crystal  space group  case  method  remark  result
alpha-quartz SiO<sub>2</sub>  P3<sub>2</sub>21  pair made of a Si monovacancy and the H interstitial (V<sub>Si</sub>–H<sub>i</sub>), total spin moment of 1 μB in the 0 charge state and 0 μB in the -1 charge state, with a metastable structure in the -1 charge state  HSE06  such energies were too low in their lab check  vertical transition energy for radiative electron capture, initial charge state 0 1.53 eV; vertical absorption energy for exciting an electron from the defect at charge -1 to the conduction band 5.92 eV; vertical emission energy for radiative hole capture at charge state -1 1.90 eV; vertical optical ionization energy, hole to the valence band, initial charge state 0 6.30 eV
gas-phase dissociation PdF(hfac) → Pd(hfac) + F  -  hfac: hexafluoroacetylacetonato  B2GP-PLYP-D3(BJ)//ωB97X-D3(BJ)  not checked against measurements  D_0 3.08 eV
monoclinic HfO2  P21/c  Ca on Hf's site next to Ta on Hf's site, charge 0, spin 1/2, about C1 symmetry, nucleus: O with 1 O at 2.12 Å and 4 Hf at 2.21 to 2.36 Å, 2.12 Å from the atom with the most spin  HSE06  this charge is never the stable one  net p-electron spin within the atom's projector augmented-wave sphere 0.314 electrons
Al(CH<sub>3</sub>)ClF/RuAl(110) with mixed Al/Ru termination  -  -  r²SCAN+rVV10//rev-vdW-DF2  the same calculation in rev-vdW-DF2 missed its lab check on binding energies; the slab's lower magnetic state isn't used  free energy of adsorption with harmonic vibrational contributions at 200 °C and 10 Pa -0.86 eV; free energy of adsorption with harmonic vibrational contributions at 300 °C and 10 Pa -0.59 eV; free energy of adsorption with harmonic vibrational contributions at 400 °C and 10 Pa -0.33 eV
single Ta atom on free-standing monolayer 1H-MoTe<sub>2</sub> with one Te of the top layer substituted by O  -  -  RPBE on r²SCAN+rVV10 geometries  the same calculation in r2SCAN+rVV10 missed its lab check  adsorption energy at the most stable site, relative to the isolated atom (positive = bound) 5.70 eV; ΔE<sub>min</sub> (ref. adatom on pristine sheet) -4.03 eV
wurtzite AlN  P6<sub>3</sub>mc  pair made of a Si-on-Al substitution and an Al monovacancy (Si<sub>Al</sub>–V<sub>Al</sub>), charge +1, spin 3/2, about C1 symmetry, nucleus: Al with 4 N at 1.87 to 1.92 Å, 5.05 Å from the atom with the most spin  DD-PBE0 on HSE06 geometries  the ground state is unsure; the isotropic part lacks core polarization  isotropic ²⁷Al HFCC -10.1 MHz; ²⁷Al dipolar hyperfine coupling b (A<sub>∥</sub> = a<sub>iso</sub> + 2b) 0.41 MHz
amorphous In-Ga-O with In:Ga = 3:1  -  Ga atom (bonded to 4 O; 3.98 Å from the defect) at an O vacancy holding one H (charge +1; as H on metal; the missing O was bonded to 4 In; nearest metals In at 2.0 Å, In at 2.2 Å, In at 2.4 Å, In at 2.6 Å and In at 3.3 Å)  r²SCAN  not checked against measurements; a learned potential made the glass; without the cell's charged background, about 0.2 eV higher per unit of positive charge; with the core hole its sign may differ  Ga 1s XPS binding energy shift (initial-state approximation) referenced to the mean of all Ga sites in the defect-free film 0.10 eV; ΔE<sub>B</sub>(Ga 1s, initial state) with respect to the same site in the defect-free cell 0.14 eV
the aqueous cleavage of the Si-N bond of Si(NH2)3-NH2 (a cluster model of silicon nitride) by water  -  6 further explicit waters, in pure water, an alternative to the lowest path found, associative path  ωB97M-V/C-PCM//B3LYP-D4  this method missed its lab check; ωB97M-V's Si-N barriers are far below those from measured etch rates  maximum Gibbs energy rise from the reactants or any minimum to a later transition state at 25 °C 83.7 kJ/mol
near-interface W_Ga in an a-SiO<sub>2</sub>/a-InGaZnO<sub>4</sub> stack  -  depth in a-InGaZnO<sub>4</sub> = 0.3 Å, relative to interface 1  TASK  one site in one model  E<sub>t</sub> − E<sub>v</sub> (+3/+2), a-InGaZnO<sub>4</sub> 1.37 eV
clean Pd(111) surface  -  surface Pd atom (bonded to 9 Pd, and to C of the adsorbate; 0.2 Å above the adsorbate-free surface's top heavy atom; one of 2 alike) beside reacted GaMe3 (split into CH3Ga (on Pd) and 2 × CH3 (on Pd)), surface coverage 0.95 nm⁻²  r²SCAN on r²SCAN+rVV10 geometries  other products may be lower  Q<sub>Bader</sub> of Pd (ground state) 0.08 e; Pd Bader charge (core-hole state, incl. hole charge) 0.21 e
layer of SiO<sub>2</sub> on top of Si<sub>3</sub>N<sub>4</sub>  -  Si dangling bond (backed by three N) with B in place of the Si (charge 0; 6.6 Å into the amorphous Si3N4 from the interface; nearest its centre are B at 0.0 Å, N at 1.5 Å and N at 1.5 Å) in a stack  PBEsol on HSE06 geometries  atoms' shifts narrowly missed their lab check; one small model of the interface  initial-state Si 2p BE shift due to the defect for the atom with the higher of 2 distinct values 2.7 Å from its center 0.10 eV; defect-induced ΔE<sub>B</sub>(Si 2p) (initial state, averaged over 2 atoms 2.8 Å from the defect center) -0.05 eV; defect-induced N 1s core-level binding-energy shift without final-state effects, for an individual atom 3.1 Å from the defect centre -0.08 eV; defect-induced N 1s core-level binding-energy shift without final-state effects, for an individual atom 3.2 Å from the defect centre -0.04 eV; defect-induced ΔE<sub>B</sub>(N 1s) (initial state, averaged over 2 atoms 3.3 Å from the defect center) -0.01 eV; defect-induced Si 2p core-level binding-energy shift without final-state effects, for an individual atom 3.5 Å from the defect centre -0.01 eV
cubic BAs  F-43m  pair made of a Si-on-B substitution and a Si-on-B substitution (Si<sub>B</sub>–Si<sub>B</sub>), lowest-energy structure taken separately for each charge  r²SCAN  the pair may not be bound; not checked against measurements  lowest principal value of the force dipole tensor at defect charge q = +2, Fermi level at the top of the valence band (positive when it dilates the crystal) 24.1 eV; middle eigenvalue of the elastic dipole tensor, charge state +2, E<sub>F</sub> at the valence band maximum (positive for lattice expansion) 25.7 eV; largest principal elastic dipole component, q = +2, Fermi level referenced to and set at the VBM (positive sign for lattice dilation) 25.7 eV
amorphous In-Zn-O with In:Zn = 5:1  -  O atom (bonded to 3 In and 1 Zn; 2.78 Å from the defect) at an O vacancy holding one H (charge +1; as H on metal; the missing O was bonded to 3 In; nearest metals In at 2.0 Å, In at 2.3 Å, In at 2.3 Å, Zn at 3.0 Å and In at 3.4 Å)  HSE06 on r²SCAN geometries  such values missed their lab check; a learned potential made the glass  ¹⁷O quadrupole coupling constant (C_Q) 3.30 MHz
ordered Mg<sub>0.5</sub>Zn<sub>0.5</sub>Se  P-4m2  B-on-Se substitution (B<sub>Se</sub>), atomically ordered alloy  r²SCAN+rVV10 with HSE06 band edges  such peaks were too low in GaN  vertical emission energy for radiative hole capture by the -1 state 0.99 eV
Pd<sub>2</sub>Si (palladium silicide)  P-62m  Be diffusing by the vacancy mechanism, replacing palladium, with a palladium-site vacancy as its partner  PBEsol on r²SCAN geometries  the same calculation in r2SCAN missed its lab check; the whole cell distorts, so it may depend on the cell's size  activation energy of diffusion at a fixed vacancy concentration 0.92 eV
fluorinated (-111) facet of m-HfO<sub>2</sub> carrying 18.3 F per square nanometre  -  top Hf atom (originally bonded to 6 F; already out on the surface, 6.3 Å from its lattice site) carrying 1 PMe3, for a reconstructed variant of the surface, lateral cell area 1.31 nm²  r²SCAN+rVV10  a state may be metastable; the surface has many rebuilt forms, and lower ones may exist; the surface is metastable, as it has a lower form  q<sub>Bader</sub>(Hf) 2.77 e; net Bader charge of all ligands 0.26 e; outward relaxation of the Hf atom -0.14 Å; shortest bond distance from the Hf atom to the surface 2.07 Å; number of surface bonds retained by the Hf atom 3
ScAl intermetallic  Pm-3m  -  PBEsol on rescaled r²SCAN geometries  not checked against measurements  bulk ballistic G/A along [111] (T = 300 K) 0.375 ×10¹⁵ S/m²
polar orthorhombic Hf<sub>0.5</sub>Zr<sub>0.5</sub>O<sub>2</sub>(111) thin film (space group Pca2_1) with platinum (111) top and bottom electrodes shorted together  -  6 cation planes thick, ordered alloy, fcc Pt strained to fit the film, abrupt single-domain model, polarization counted from cubic fluorite, with Si in place of all the outermost cations at its top interface, polarized toward the top interface  LDA on r²SCAN+rVV10 geometries  not checked against measurements; an electrode reconstructed; rough, as the potential in the film isn't linear  electric field in the film perpendicular to the interfaces (positive in the polarisation direction) -2.7 MV/cm
amorphous In-Zn-O with In:Zn = 1:5  -  O atom (bonded to 4 Zn; 3.36 Å from the defect) at an O vacancy with one H 4.0 Å away (charge -1; as H on metal; the missing O was bonded to 4 Zn; the metals nearest to the vacant site are In at 1.9 Å, Zn at 2.0 Å, Zn at 2.0 Å, Zn at 2.0 Å and In at 3.2 Å)  r²SCAN  not checked against measurements; a learned potential made the glass; it may ionize in a larger cell; metals trap two of the electrons, and in HSE06 such forms are almost never as stable as charge +1; without the cell's charged background, about 0.2 eV higher per unit of positive charge; with the core hole its sign may differ  O 1s XPS binding energy shift (initial-state approximation) referenced to the mean of all O sites in the defect-free film -0.16 eV; ΔE<sub>B</sub>(O 1s, initial state) with respect to the same site in the defect-free cell -0.15 eV
C-type Y<sub>2</sub>O<sub>3</sub>  -  pair made of a N-on-O substitution and the H interstitial (N<sub>O</sub>–H<sub>i</sub>), charge -1, spin 1/2, about C1 symmetry, nucleus: O with 4 Y at 2.22 to 2.29 Å, 2.25 Å from the atom with the most spin  PBEsol on HSE06 geometries  this charge is never the stable one  ¹⁷O isotropic hyperfine coupling constant -12.1 MHz; A<sub>dip</sub>(¹⁷O) (A∥ = A<sub>iso</sub> + 2A_dip) -2.74 MHz; ¹⁷O NQCC -0.99 MHz; Voronoi spin population of the atom 0.054 electrons
2H-MoTe<sub>2</sub> (P63/mmc) substitutionally doped with phosphorus to 2.6×10²⁰ cm⁻³ (1% of the tellurium sites)  -  layered bulk, periodic dopants (q = 0), undoped r2SCAN+rVV10 cell, w/o SOC  TASK on r²SCAN+rVV10 geometries  not checked against measurements; one dopant per cell can't show mixed charge states  free carriers per dopant in the host bands 0.00
H<sub>3</sub>PO<sub>4</sub>-aided aqueous reaction of water with the SiBN model cluster SiF<sub>3</sub>-NHBH<sub>2</sub> that breaks the Si–N bond  -  3 added explicit waters, c(etchant) = 1 mol/L, along the associative path  PBE0-D3(BJ)/SMD//B3LYP-D4  this method missed its lab check; the change with temperature is unreliable; ωB97M-V's Si-N barriers are far below those from measured etch rates  log10 k (Eyring, per bond, k in s⁻¹, 80 °C, 1 M etchant) 2.4; log10 k (Eyring, per bond, k in s⁻¹, 160 °C, 1 M etchant) 2.3
reaction Rh(EtCp)* + H* → Rh* + EtCpH* on Rh(211)  -  EtCpH: 1-ethylcyclopentadiene  harmonic transition-state theory on RPBE//rev-vdW-DF2  an adsorbate's ring lies on the surface, and has nearly left its metal; the saddle is only one stage's, and another may be higher; DFT didn't follow the whole path; the saddle is mainly another motion than the bond's breaking  log10(k<sub>f</sub>/s⁻¹) at 200 °C, per site at unit coverages -0.7; log10(k<sub>f</sub>/s⁻¹) at 300 °C, per site at unit coverages 1.5; log10(k<sub>f</sub>/s⁻¹) at 400 °C, per site at unit coverages 3.1
titanium-doped P6₃mc ZnO with 1.39% substitution on the zinc sublattice (5.9×10²⁰ dopant atoms/cm³)  -  periodically doped with neutral impurities, r2SCAN cell parameters from before doping, excluding SOC  r²SCAN  not checked against measurements  E<sub>F</sub> relative to the CB edge (undoped host, rigid bands, equal number of added electrons) 1.216 eV; g(E<sub>F</sub>) of the undoped host in the rigid-band model at equal electron concentration 2e+21 per eV per cm³